Formula; Space group; Case; Functional; Result
Co4RhVS8; R3m; -; PET-OMat-S (machine-learned potential); "G_Hill 40.12 GPa; VRH-averaged elastic modulus E 106.1 GPa; c11 159.2 GPa; c12 72.55 GPa; c13 72.14 GPa; c33 146.5 GPa"
Ni2InSn3; Pn-3m; -; r2SCAN+rVV10; near-Fermi-level density of states (DOS, window half-width ≈ 0.4 eV) 0.326 states/eV per atom
MnFe3Pt3Ni; Pmm2; -; DFT (r2SCAN); magnetic moment per atom 1.84 μB/atom
LaTiNi2Ge2; P-3m1; -; AM05; near-Fermi-level density of states (DOS, window half-width ≈ 0.2 eV) 0.643 states/eV per atom
NaBaCoH6; F-43m; -; PBEsol+DMFT; "largest local d moment surviving at long times in the paramagnet 0.000 μB; instantaneous d-shell moment (maximum over sites) 1.189 μB"
Y3Sc3C2; C2/m; C2/m ordering, 50% unlike pairs; r2SCAN+SOC; formation enthalpy -0.34 eV/atom
SnCu3O4; Pc; -; hybrid DFT (HSE06); magnetic moment per atom 0.13 μB/atom
RbAgC2; P42/mmc; -; DFT-PBEsol; "theoretical density 3.443 g/cc; average distance from each atom to its closest neighbor 1.945 angstrom; unit-cell parameter a 5.218 angstrom; c lattice constant 7.701 angstrom; mean bond length between the Rb site and its 8 nearest neighbours 3.302 angstrom"